ZrAuAl (F-43m, No. 216), -1% biaxial strain in the (001) plane
functional: WC
theoretical smallest direct gap: 0.375 eV